Formula; Space group; System; Functional; Remark; Result
CuPt-ordered Ga2PAs; R3m; neutral P vacancy, 28-atom cell; LDA; doubtful; "total magnetic moment per cell 0.000 μB; highest spin moment of any atom 0.000 μB"
RbKH2; R-3m; Ba substituting for K, 1 in 7; LDA; doubtful; "total magnetic moment per cell 0.333 μB; highest spin moment of any atom 0.019 μB"
orthorhombic TiO2; No. 74; N_{O} (site 1 of 2), 2.78% N doping, +3% biaxial strain in the (100) plane; LDA; -; "total magnetic moment per cell 1 μB; highest spin moment of any atom 0.753 μB"
cubic Li6CaCl8; No. 225; Pb_{Li}, 1 out of 12; optB88-vdW; -; "total magnetic moment per cell 1 μB; highest spin moment of any atom 0.546 μB"
monoclinic SnGeSb2Te5; No. 8; V_{Te} (q = 0) (site 4 of 5), 36-site supercell; HSE06; doubtful; total magnetic moment per cell 0.000 μB
trigonal TiSnS4; No. 164; Bi_{S} (next to 3 Ti), -1.2% biaxial strain in the (0001) plane, 1/16 doping; PBE; doubtful; "total magnetic moment per cell 0.001 μB; highest spin moment of any atom 0.000 μB"
La4HfZr3O14; R-3m; F substituting for O (next to 2 Zr), 1 in 28; PBE; -; "total magnetic moment per cell 1 μB; highest spin moment of any atom 0.082 μB"
Zn6S4SeTe; P3m1; Al substituting for Zn (site 5 of 6), 16.7% Al; PBE; doubtful; "total magnetic moment per cell 0.218 μB; highest spin moment of any atom 0.038 μB"
CrSe2; P63/mmc; neutral Se vacancy, under +1% of biaxial strain in the (0001) plane, 24-atom cell; r2SCAN; -; "total magnetic moment per cell 18 μB; highest spin moment of any atom 2.928 μB"
AlAs; -; Al_{As} (q = 0), 32-site supercell; PBE+D3; -; "total magnetic moment per cell 1.928 μB; highest spin moment of any atom 0.693 μB"
monoclinic In4Ga3AlN8; No. 6; Cd_{Ga} (site 3 of 3), 1 out of 6; PBE; doubtful; "total magnetic moment per cell 0.263 μB; highest spin moment of any atom 0.055 μB"
trigonal MgZnO2; No. 156; Ag_{Mg} (site 3 of 3), with 11.1% silver; PBE; -; "total magnetic moment per cell 0.995 μB; highest spin moment of any atom 0.299 μB"
monoclinic GeSi5N8; No. 6; O_{N} (site 6 of 8), 1 out of 24; PBEsol; doubtful; "total magnetic moment per cell 0.424 μB; highest spin moment of any atom 0.035 μB"
rhombohedral GaBAsSb; No. 160; V_{Sb} (q = 0), 28-site supercell; PBE; -; "total magnetic moment per cell 0.999 μB; highest spin moment of any atom 0.107 μB"
rock-salt CsCl; No. 225; V_{Cs} (q = 0), 32-site supercell; RPBE; doubtful: the moment doesn't fit the electron count, so bands are partly filled on this k-mesh; "total magnetic moment per cell 0.881 μB; highest spin moment of any atom 0.114 μB"
marcasite-type RuTe2; -; Ta_{Ru}, 1 out of 8; WC; doubtful; "total magnetic moment per cell 0.149 μB; highest spin moment of any atom 0.045 μB"
rhombohedral AlInO3; No. 161; V_{In} (q = 0), 40-site supercell; LDA; -; "total magnetic moment per cell 3 μB; highest spin moment of any atom 0.531 μB"
CaMgF4; I41md; Cu substituting for Ca, 1 in 4; PBE; -; "total magnetic moment per cell 1 μB; highest spin moment of any atom 0.734 μB"
rhombohedral Mg3GaAlO6; No. 160; Cl_{O} (site 4 of 6), 1 out of 24; PBE; doubtful; "total magnetic moment per cell 0.125 μB; highest spin moment of any atom 0.010 μB"
In3GaSe3S; P3m1; Hg substituting for In (site 2 of 3), 1 in 12; LDA; doubtful; "total magnetic moment per cell 0.001 μB; highest spin moment of any atom 0.000 μB"
trigonal Cd4Zn2S3Se3; No. 156; As_{S} (next to 1 Cd and 3 Zn), 1 out of 9; r2SCAN; doubtful: the moment doesn't fit the electron count, so bands are partly filled on this k-mesh; "total magnetic moment per cell 0.563 μB; highest spin moment of any atom 0.140 μB"
GeSi3O8; P-4; B substituting for Si (site 2 of 2), 1 in 6; PBEsol; -; "total magnetic moment per cell 1 μB; highest spin moment of any atom 0.415 μB"
Lu2TaNbO8; P2; N substituting for O (site 1 of 4), 1 in 16; PBE; -; "total magnetic moment per cell 1 μB; highest spin moment of any atom 0.471 μB"
monoclinic Ga2NbSbO8; No. 8; V_{Ga} (q = 0) (site 2 of 2), 36-site supercell; PBEsol; doubtful; total magnetic moment per cell 3 μB